Simulation summary

Within PET-OMat, by heating in classical dynamics, U3Ir4Ge4 in Immm (temperature: 1200) is found to have a temperature of the first symmetry change of the time-averaged structure in molecular dynamics with a universal interatomic potential of 862 K.